Computed values

With RPBE, we obtain for Sc substituting for Al at the asymmetric 35.4° grain boundary (1 -4 1)/(-11 -4 5) (Σ27) in L12 Al3Sc (lowest-energy of the configurations sampled, 1.88 antisite atoms nm⁻²) (remark: not checked against measurements) an average segregation energy per antisite atom relative to a substitutional site in bulk Al3Sc (negative if bound) of -1.21 eV.